Calculated properties

1. orthorhombic In2Ge2S5 (401) surface [Pna21]: r²SCAN specific surface energy 0.37 J m-2
2. rhombohedral Sc6PtLiI12 (31-42) surface [R-3]: r²SCAN+rVV10 (remark: may be polar) specific surface energy 0.27 J m-2
3. rhombohedral Cu15O8 (10-11) surface [R-3m]: r²SCAN specific surface energy 0.69 J m-2
4. TiNiZn2 [F-43m], (311) surface, no spin: r²SCAN specific surface energy 1.92 J m-2
5. tetragonal Ga7InZnMg3Te16 (111) surface [P-4]: r²SCAN specific surface energy 0.37 J m-2
6. cubic pyrochlore scandium digermanate (331) surface: r²SCAN specific surface energy 1.66 J m-2
7. monoclinic Cd2Tl6Br3Cl7 (001) surface [Cm]: r²SCAN+rVV10 (remark: perhaps lowered by a distortion) specific surface energy 0.32 J m-2
8. monoclinic tantalum(V) oxide (Ta2O5) [C2/c], (11-2) surface: r²SCAN specific surface energy 0.63 J m-2